PW91 predicts that the (112̄0) face of LiNbO3-type zinc tin trioxide (10.7 Å thick layer) has an E_vac − E_CBM of 6.19 eV.
HSE06@PBE predicts that the (010) face of GeSi₂N₄ [P2₁/m, monoclinic] (7.5 Å thick layer) has an E_vac − E_CBM of 4.62 eV.
PBE+D3(BJ) predicts that a sheet of BiSbSeTe2 [R3m] (2 layers) (remark: doubtful) has an E_vac − E_CBM of 4.56 eV.
PBEsol predicts that the (112̄0) face of ZnSnCTe [R3m, rhombohedral] (3.8 Å thick layer) has an E_vac − E_CBM of 4.40 eV.
HSE06@PBE gives the (110) face of thortveitite-type indium pyrosilicate (10.3 Å thick layer) an E_vac − E_CBM of 4.29 eV.
r²SCAN predicts that the (001) face of LiAlO₂ (lithium metaaluminate) [P4₁2₁2, tetragonal] (9.4 Å thick layer) has an E_vac − E_CBM of 2.13 eV.
PBE+D3(BJ)+SOC gives the (110) surface of zinc-blende MgSe [F-43m] (6.3 Å film) an E_vac − E_CBM of 3.28 eV.
HSE06@PBE predicts that the (112̄0) face of LaYO₃ (lanthanum yttriate) [P3m1, trigonal] (5.7 Å thick layer) has an E_vac − E_CBM of 1.18 eV.
r²SCAN predicts that the (112̄0) face of LuGaO₃ [R3c, rhombohedral] (10.8 Å thick layer) has an E_vac − E_CBM of 3.49 eV.
PBE+D3(BJ) predicts that a thin (0001)-oriented layer of Si₃N₄ (trisilicon tetranitride) (around 7 Å in thickness) has an E_vac − E_CBM of 3.82 eV.
In the lab, TiO2 (phase not stated) shows an electron affinity of 4.2 eV (approximate, solar cell photoanode). PBE gives the (010) face of TiO₂ (titania) [Pnma, orthorhombic] (5.7 Å thick layer) an E_vac − E_CBM of 4.38 eV.
optB88-vdW gives the (110) face of ordered K₀.₅Na₀.₅H [P4/mmm, tetragonal] (15.4 Å thick layer) an E_vac − E_CBM of 0.95 eV.
PBEsol predicts that the (100) face of anti-Ruddlesden-Popper Ca₄P₂O (8.9 Å thick layer) has an E_vac − E_CBM of 2.07 eV.
LDA predicts that a sheet of In2Ga2Te3Se (remark: doubtful) has an E_vac − E_CBM of 4.08 eV.
LDA gives the (101̄0) face of ordered Sn₀.₂₅Ge₀.₇₅ [P3̄m1, trigonal] (H-terminated 3.6 Å slab) an E_vac − E_CBM of 3.38 eV.
HSE06@PBE gives a two-dimensional structure of BiSbI₆ [R3, rhombohedral] (N = 2 layers) an E_vac − E_CBM of 3.70 eV.